DFT results

Formula & Symmetry & Method & Remark & Result \\
\hline
ordered Ge0.5SiSn0.5PbC2 & P1 & HSE & without LO-TO splitting & top optical phonon 747 cm⁻¹ \\
BeCN2 & I-4m2 & HSE & - & volume 9.5 Å³ per atom \\
AuGeTaO5 & C2/c & r²SCAN & - & theoretical smallest direct gap 1.925 eV \\
Ti3AgN & P63/mmc & HSE & doubtful: it includes the strain energy of another functional's geometry & energy of formation -0.71 eV per atom \\